First-principles data

optPBE-vdW predicts that TaTe4 (No. 66) has a calculated gap between filled and empty levels of 0.000 eV.
MS0 gives Rh replacing Sn in stannite-type Cu2HgSnTe4 (1 out of 4) a calculated gap between filled and empty levels of 0.000 eV.